{"compound": "Zr2Ga(11-20)", "space_group": "P6_3/mmc", "system": "film thickness 9.6 Å", "method": "PBEsol", "D(E) averaged from about 0.2 eV below to about 0.2 eV above E_F [states/eV per atom]": 1.117}
{"compound": "TaIrNiZn(100)", "space_group": "I-4m2", "system": "film thickness 5.8 Å", "method": "PBEsol", "D(E) averaged from about 0.2 eV below to about 0.2 eV above E_F [states/eV per atom]": 0.836}